carbon at the (001) twist boundary (Σ5) of fcc iridium, interstitial occupancy, solute areal density of 1.35×10¹⁴ cm⁻² by r²SCAN => min. C-Ir interatomic distance, d_min 1.93 angstrom, Bader charge of the C solute -0.52 e, Δδ_n (normal expansion, relative to clean GB) 0.06 angstrom